compound; space group; system; method; remark; result
TaNi9Si2; P4/mmm; neutral nickel monovacancy (site 2 of 4), calculated in a cell of 48 atoms; r²SCAN; -; near-Fermi-level density of states (DOS, window half-width ≈ 0.4 eV) 0.442 states/eV per atom
B2 PdCu; -; magnesium on the palladium site, 25% Mg doping; PBEsol; -; near-Fermi-level density of states (DOS, window half-width ≈ 0.4 eV) 0.337 states/eV per atom
NbSnS3Se; P3m1; bismuth on the tin site (next to 6 S), substitution level 1/6; HSE06+D3(BJ); -; near-Fermi-level density of states (DOS, window half-width ≈ 0.4 eV) 0.349 states/eV per atom
ScRhNi4; F-43m; neutral scandium monovacancy, calculated in a cell of 24 atoms; HISS; doubtful: the cells may be in different spin or electronic states, so their differences needn't come from the stated change; "near-Fermi-level density of states (DOS, window half-width ≈ 0.4 eV) 0.356 states/eV per atom; spin polarisation in the vicinity of the Fermi level -34.76 %; total magnetic moment per cell 14.95 Bohr magnetons; highest spin moment of any atom 0.966 Bohr magnetons"
SnGe3; C2; -; mBEEF; -; near-Fermi-level density of states (DOS, window half-width ≈ 0.4 eV) 0.038 states/eV per atom
BaMg5Al2; Immm; -; optB88-vdW; -; near-Fermi-level density of states (DOS, window half-width ≈ 0.4 eV) 0.390 states/eV per atom
VPd2Zn; P4/mmm; neutral Zn vacancy, 32-atom cell; PBEsol; -; near-Fermi-level density of states (DOS, window half-width ≈ 0.4 eV) 0.693 states/eV per atom
ScRhNi2B; P4/mmm; neutral boron monovacancy, calculated in a cell of 30 atoms; PBEsol; -; near-Fermi-level density of states (DOS, window half-width ≈ 0.4 eV) 0.505 states/eV per atom
Ta2W3Mo2; C2/m; Ti substituting for Ta, 1 in 8; HISS; -; near-Fermi-level density of states (DOS, window half-width ≈ 0.4 eV) 0.456 states/eV per atom
TiWPt2Al4; Pmm2; neutral aluminum monovacancy (site 2 of 4), calculated in a cell of 32 atoms; OFR2; -; near-Fermi-level density of states (DOS, window half-width ≈ 0.4 eV) 0.597 states/eV per atom
La2Rh3Ni; R-3m; cobalt on the rhodium site, substitution level 1/12; HISS; -; near-Fermi-level density of states (DOS, window half-width ≈ 0.4 eV) 0.454 states/eV per atom
WMo2VSe8; Pmm2; neutral interstitial molybdenum, calculated in a cell of 24 atoms; optB88-vdW; doubtful: the cells may differ in a second way, such as a distortion that only some of them made, so their differences needn't come from the stated change; near-Fermi-level density of states (DOS, window half-width ≈ 0.4 eV) 0.290 states/eV per atom